DFT results

1. non-crystalline As2Se3, one H2 molecule, diffusion bottleneck in a single cell, its center 2.39 Å from the closest atom of the guest-free glass, closest contact d(H–Se) = 2.46 Å: transition-state theory on r2SCAN+rVV10 (remark: not checked against measurements; a learned potential made the glass; a lower path may be missing; the top is approximate, as no saddle converged; uncertain by an order of magnitude or more; a real film may be far more permeable) cell-specific log10 permeability (mol/(m s Pa), dilute gas, T = 25 °C) -21.8, cell-specific log10 permeability (mol/(m s Pa), dilute gas, T = 200 °C) -18.5, cell-specific log10 permeability (mol/(m s Pa), dilute gas, T = 400 °C) -16.8
2. non-crystalline GeSe2, one CH4 molecule: transition-state theory on PBE0-D3(BJ) on r2SCAN+rVV10 geometries (remark: not checked against measurements; a learned potential made the glass; uncertain by an order of magnitude or more; a real film may be far more permeable; in some cells the gas only turns or shifts at the saddle, or the barrier is only a lower bound for its path, or a lower path may be missing) log10 P (P in mol m⁻¹ s⁻¹ Pa⁻¹, dilute gas, 25 °C, median of 5 cells) -28.4, log10 P (P in mol m⁻¹ s⁻¹ Pa⁻¹, dilute gas, 200 °C, median of 5 cells) -23.3, log10 P (P in mol m⁻¹ s⁻¹ Pa⁻¹, dilute gas, 400 °C, median of 5 cells) -20.6
3. non-crystalline TiSi2O6, one H2O molecule: transition-state theory on r2SCAN+rVV10 (remark: not checked against measurements; a learned potential made the glass; may hold only below about 10^-4 Pa; uncertain by an order of magnitude or more; a real film may be far more permeable; in some cells one of the path's saddles is unconfirmed, so the barrier may be too low, or a lower path may be missing) log10 P (P in mol m⁻¹ s⁻¹ Pa⁻¹, dilute gas, 25 °C, median of 5 cells) -18.1